DFT results

According to HSE06 on r2SCAN geometries, an O atom (bonded to 3 Ga; 2.13 Å from the defect) at an O vacancy (charge 0; the missing O was bonded to 3 Ga; nearest metals Ga at 1.4 Å, Ga at 1.6 Å, Ga at 2.1 Å, Ga at 2.8 Å and Ga at 3.4 Å) in a-InGaZnO (In:Ga:Zn = 1:4:1) (remark: such values missed their lab check; a learned potential made the glass) has a nuclear quadrupole coupling constant C_Q of ¹⁷O of 6.15 MHz.
According to PBEsol + Boltzmann transport with a constant mean free path, La3Sb5Ti (P6_3/mcm) (relaxed using the r2SCAN functional) (remark: not checked against measurements; without dispersion, so weakly bound layers or chains may lie too far apart) has a [ρ(B) − ρ(0)]/ρ(0) (orbital, B ⊥ J, mean of three axes, Bλ = 100 T nm) of 3.4 %, a [ρ(B) − ρ(0)]/ρ(0) (orbital, B ⊥ J, mean of three axes, Bλ = 1000 T nm) of 57 %, an orbital LMR at B × MFP = 100 T nm (mean of three axes) of 2.3 % and an orbital LMR at B × MFP = 1000 T nm (mean of three axes) of 32 %.
At the ωB97X-D3(BJ) level, gaseous SbH2Et (name: ethyldihydridoantimony) shows a q_Hirshfeld(Sb) of 0.20 e, a Hirshfeld charge of each terminal hydrogen attached directly to the central antimony of -0.06 e and a Hirshfeld charge on the ethyl group of -0.08 e.
According to r2SCAN meta-GGA, BSc3Tl (Pm-3m) (relaxed using the r2SCAN functional) has an average carrier speed at the Fermi level of 3.17 ×10⁵ m/s.